Calculated properties

1. NbPt3 (space group Pm-3m), on the lattice of NbIr3: r2SCAN DOS within ~0.2 eV of EF 1.210 states/eV per atom, Fermi velocity averaged over the Fermi surface 2.779 10⁵ m/s
2. MoNbTa (space group Imma, no. 74), same cell size and shape as ZrNbMo: WC DOS within ~0.2 eV of EF 0.500 states/eV per atom
3. L10 MnNi: PBEsol DOS within ~0.2 eV of EF 0.770 states/eV per atom, Fermi velocity averaged over the Fermi surface 3.412 10⁵ m/s, spin polarisation near the Fermi level -65.13 %, highest spin magnetic moment among all atomic sites 3.429 Bohr magnetons
4. manganese aluminum (MnAl) (space group Pm3̄m, no. 221): SCAN+rVV10 DOS within ~0.2 eV of EF 0.520 states/eV per atom, Fermi velocity averaged over the Fermi surface 5.268 10⁵ m/s, spin polarisation near the Fermi level -44.66 %, highest spin magnetic moment among all atomic sites 3.345 Bohr magnetons [measured: MnAl (τ, P4/mmm): ordered moment = 1.94 μB (for Mn)]
5. TiNbCu2Si4 (space group P4mm): optPBE-vdW DOS within ~0.2 eV of EF 0.231 states/eV per atom
6. VMoSi3Ge (space group Cm): optB88-vdW DOS within ~0.2 eV of EF 0.367 states/eV per atom
7. AlLiRh₂ (space group Fm3̄m, no. 225): r2SCAN+SOC DOS within ~0.2 eV of EF 0.605 states/eV per atom
8. BaCaSb₂Sn (space group Cmc2₁, no. 36), same cell size and shape as BaCaZnSb₂: r2SCAN DOS within ~0.2 eV of EF 0.202 states/eV per atom
9. C₂Hf₃N₂Ta (space group P4/mmm, no. 123): MS0 DOS within ~0.2 eV of EF 0.273 states/eV per atom
10. AlCNb₃ (space group Pm3̄m, no. 221): PBEsol DOS within ~0.2 eV of EF 1.292 states/eV per atom, polycrystalline shear modulus in the Voigt-Reuss-Hill approximation 28.17 GPa, modulus of elasticity (Hill average) 80.74 GPa, C11 246.8 GPa, C12 178.0 GPa, C44 24.65 GPa
11. AlNi₃YZn (space group P2/m, no. 10), same cell size and shape as CaNi₃ZnAl: r2SCAN DOS within ~0.2 eV of EF 0.658 states/eV per atom, direction-averaged Drude plasma frequency 4.857 eV, bulk resistivity × MFP, directional mean 10.98 10⁻¹⁶ Ω m²
12. C₂GeSi₅ (space group Pmm2, no. 25), [100] axis strained uniaxially by +2.4%: r2SCAN+SOC DOS within ~0.2 eV of EF 0.033 states/eV per atom, ΔE vs. the undeformed cell 5.903 meV/atom, longitudinal stress in uniaxial tension (+) or compression (−) 5.249 GPa